Computed values

crystal & space group & case & method & distance from the B atom to its nearest neighbour, O (charge +5) [Å] & displacement of the B atom from the lattice site (charge +5) [Å] & distance from the B atom to its nearest neighbour, O (charge +3) [Å] & displacement of the B atom from the lattice site (charge +3) [Å] & distance from the B atom to its nearest neighbour, O (charge +2) [Å] & displacement of the B atom from the lattice site (charge +2) [Å] \\
\hline
ZrSiO4 & I41/amd & B on O's site & hybrid DFT (HSE06) & 1.47 & 1.87 & 1.47 & 1.84 & 1.49 & 1.49 \\